DFT results

Formula	Space group	System	Functional	Remark	Result
FeB4	Pnnm	Al substituting for B (6-fold site), 1 in 32	PET-OMat-S (machine-learned potential)	-	substitution energy 2.38 eV
Ga₆CoBa	#123	Ru substituting for Co (Ru_Co), substitution level 1/4	r2SCAN+rVV10	-	substitution energy -0.28 eV
Al	#139	substitutional vanadium dopant, substitution level 1/36	DFT-r2SCAN	-	mean density of states in a window of roughly ±0.4 eV centred on EF 0.398 states/eV per atom
La2RuPd	Fm-3m	-	DFT-HSE06	-	mean density of states in a window of roughly ±0.2 eV centred on EF 0.488 states/eV per atom; mean Fermi velocity ⟨vF⟩ 4.756 10⁵ m/s
ordered CaSe₀.₈Te₀.₂(001) slab	#87	slab thickness = 6.0 Å	PBEsol+D3	doubtful: it includes the strain energy of another functional's geometry	surface energy γ 0.60 J m⁻²
IrP₂(010) slab	#14	slab thickness = 14.5 Å	r2SCAN+D3(BJ)-ATM	-	work function 5.10 eV
Au12Ge	Im-3	-	DFT-PBEsol	without LO-TO splitting	top zone-centre optical mode 140 cm-1
BaIrGe	P213	Ca substituting for Ba, 1 in 8	r2SCAN+SOC	-	mean density of states in a window of roughly ±0.4 eV centred on EF 0.520 states/eV per atom
Sn₄TiS₈Se₂	#12	isolated sheet, 2L	HSE06+D3(BJ)	-	computed Eg (direct) 1.507 eV
AuZr₈(001) slab	#139	slab thickness = 8.4 Å	DFT-r2SCAN	-	surface energy γ 1.50 J m⁻²
Ba2CuZn3Sn4	P-4m2	neutral He interstitial, 30-atom cell, from the pure elements	GAM	doubtful: it includes the strain energy of another functional's geometry	ΔEf 1.33 eV
Pt₆Ca₂Si₃	#157	In substituting for Si (In_Si), substitution level 1/9	DFT-r2SCAN	-	mean density of states in a window of roughly ±0.4 eV centred on EF 0.363 states/eV per atom